Calculated properties

1. GaFe₆(11-2) surface (C2/m): r²SCAN surface energy per unit area 2.3 J m-2
2. Ni₂PrCaO₆(12-1) surface (P2₁/m): r²SCAN surface energy per unit area 1.3 J m-2
3. Ru₇Ta(10-13) surface (P-6m2): r²SCAN surface energy per unit area 2.9 J m-2
4. HgLiAsO₄(213) surface (I-4): r²SCAN surface energy per unit area 0.5 J m-2
5. ordered ScSe₀.₅S₀.₅(01-18) surface (R3m): r²SCAN surface energy per unit area 1.0 J m-2
6. Ti4GeSi7 (I212121), (101) surface: r²SCAN surface energy per unit area 1.9 J m-2
7. silicon chloride trifluoride (SiClF₃) (Cmc2₁), (110) face: r2SCAN+rVV10 surface energy per unit area 0.1 J m-2
8. Bi3Ir3O11 (Pn-3), (111) surface: r²SCAN surface energy per unit area 1.3 J m-2
9. Co₃Si(30-31) surface (P6₃/mmc), spin-restricted: GGA-PBEsol surface energy per unit area 2.7 J m-2
10. cesium magnesium triiodide (CsMgI₃) (P6₃/mmc), (10-11) face: r2SCAN+rVV10 surface energy per unit area 0.2 J m-2
11. V₆GeP(100) surface (Pm-3): r²SCAN surface energy per unit area 2.5 J m-2
12. ZrMnSi2 (Immm), (110) surface: r²SCAN surface energy per unit area 1.9 J m-2